Simulation summary

1. yttrium magnesium nitride Y₂MgN (space group P6₃/mmc): r2SCAN volume dependence of the magnetic moment, ∂ln m/∂ln V 0.26, bulk modulus B 64.3 GPa
2. yttrium copper silicide Y₂CuSi (space group Amm2): r2SCAN volume dependence of the magnetic moment, ∂ln m/∂ln V -3.53, bulk modulus B 77.3 GPa
3. Ti4Ta4W3 (space group C2/m): r2SCAN volume dependence of the magnetic moment, ∂ln m/∂ln V 17.9, bulk modulus B 187 GPa
4. iron germanide Fe₂Ge₃ (space group R3̄c): r2SCAN volume dependence of the magnetic moment, ∂ln m/∂ln V 2.55, bulk modulus B 84.4 GPa
5. LaMnPN (space group P4/nmm): r2SCAN volume dependence of the magnetic moment, ∂ln m/∂ln V 0.67, bulk modulus B 160 GPa
6. Cr2MnB2 (space group P4/mbm): r2SCAN volume dependence of the magnetic moment, ∂ln m/∂ln V 3.74, bulk modulus B 235 GPa
7. Ta-Fe-Co-Ni compound TaFeCoNi (space group Pmmm): r2SCAN volume dependence of the magnetic moment, ∂ln m/∂ln V 1.60, bulk modulus B 225 GPa
8. Sr4Ti4O11 (space group Amm2): r2SCAN+U volume dependence of the magnetic moment, ∂ln m/∂ln V 0.47, bulk modulus B 147 GPa